ZnPbTe2 in P4/mmm by PET-OMAD-S (machine-learned potential) -> modulus of rigidity (Hill average) 20.85 GPa, E_Hill 54.45 GPa, c11 74.35 GPa, c12 47.97 GPa, c13 19.44 GPa, c33 98.09 GPa